First-principles data

1. As3In5N2 [R3m]: DFT (r2SCAN) N(E) within ~0.2 eV of E_F 0.128 states/eV per atom
2. ordered PtS0.5Se0.5Te [P3m1]: DFT (LDA) N(E) within ~0.2 eV of E_F 0.337 states/eV per atom
3. TiMoN2 [P-3m1], (10-10) surface, 9.9 Å film: DFT-PBEsol N(E) within ~0.2 eV of E_F 0.444 states/eV per atom
4. (0 0 1)-oriented ordered In0.5Ga0.5Bi surface [P-4m2], 4.8 Å thick: PBE+D3(BJ) (remark: doubtful) N(E) within ~0.2 eV of E_F 0.283 states/eV per atom
5. cobalt nickel boride CoNiB [Fmmm], (1 1 0) face, 7.1 Å thick: DFT-PBEsol N(E) within ~0.2 eV of E_F 0.992 states/eV per atom, spin polarization near the Fermi level -42.22 %, maximum local spin moment 1.185 μ_B
6. (1 0 0)-oriented FeB-type titanium monosilicide surface [Pnma], 16.3 Å thick: DFT-PBE N(E) within ~0.2 eV of E_F 0.517 states/eV per atom
7. GeSnW [C2/m]: DFT-PBE N(E) within ~0.2 eV of E_F 0.338 states/eV per atom
8. β-FeB [Pnma], (001) surface, 8.0 Å film: DFT-PBE N(E) within ~0.2 eV of E_F 0.641 states/eV per atom, spin polarization near the Fermi level -32.20 %, maximum local spin moment 2.076 μ_B
9. intermetallic MnNi2, (110)-oriented slab, t ≈ 8 Å, outermost Ni atoms replaced with Fe: WC N(E) within ~0.2 eV of E_F 1.168 states/eV per atom, spin polarization near the Fermi level -42.00 %, maximum local spin moment 3.637 μ_B
10. MoSi2-type AlAu2 [I4/mmm], (001) surface, 8.8 Å film: DFT (r2SCAN) (remark: doubtful) N(E) within ~0.2 eV of E_F 0.309 states/eV per atom
11. (0 1 0)-oriented ordered W0.5Mo1.5N surface [Imm2], 4.2 Å thick: DFT-PBE N(E) within ~0.2 eV of E_F 0.845 states/eV per atom
12. intermetallic Ni3Fe, (111)-oriented slab, t ≈ 8 Å, outermost Ni atoms replaced with Co: DFT-PBE N(E) within ~0.2 eV of E_F 0.985 states/eV per atom, maximum local spin moment 2.763 μ_B